First-principles data

When a surface Hf atom (bonded to 6 O, and to Cl of the adsorbate; 1.5 Å below the adsorbate-free surface's top heavy atom) beside intact adsorbed SiCl2 on OH-terminated m-HfO2(-111) (terminal OH: 2.3 nm⁻², bridging OH: 2.3 nm⁻²) (at a coverage of 0.76/nm²) is calculated with r²SCAN ΔSCF on r²SCAN+rVV10 geometries (remark: its lab check passed, but had no case like this; at best metastable, as a reacted form is lower; less sure, as electrons probably drifted into a level that the hole pulls down; less sure for a transition metal in a compound), the binding energy offset of the hafnium 4f7/2 photoemission peak from the substrate's own peak is 0.23 eV and the final-state (screening) contribution to the Hf 4f7/2 binding energy shift from the substrate line is 0.03 eV.